| crystal | space group | theory | net spin moment [μ_B/atom] |
|---|---|---|---|
| rock-salt vanadium mononitride | Fm-3m, #225 | vdW-DF-cx | 0.00 |